At the rev-vdW-DF2 level, CuAlTi2O6 (R3) (-2.25% biaxial strain in the (0001) plane, other dimensions held) (remark: doubtful) shows a hole eff. mass (directional harmonic avg.) of 3.774 m₀.